When Be2Cd2STe3 [Pmm2] is calculated with hybrid DFT (HSE06), the calculated band gap is 1.91 eV.

When Ga3PAs2 (110) [#36] (11.6 Å thick film) is calculated with DFT (PBEsol), the calculated band gap is 1.19 eV.

When CdHg2SSe2 [#36] is calculated with hybrid DFT (HSE06), the calculated band gap is 0.59 eV.

We ran hybrid DFT (HSE06) on Sc2SnN (11-20) [#166] (9.8 Å thick film) and found that its calculated band gap is 0.00 eV.

We ran revTPSS on Hf2Al [#194] and found that its calculated band gap is 0.00 eV.

When the (010) surface of Ba2GeNAs [P21/m] (4.2 Å film) is calculated with DFT (PBEsol), the calculated band gap is 0.55 eV.

We ran DFT (PBEsol) on CaYAgAl (110) [#216] (5.1 Å thick film) and found that its calculated band gap is 0.00 eV.

When Sr4PbS5 [#139] is calculated with hybrid DFT (HSE06), the calculated band gap is 1.98 eV.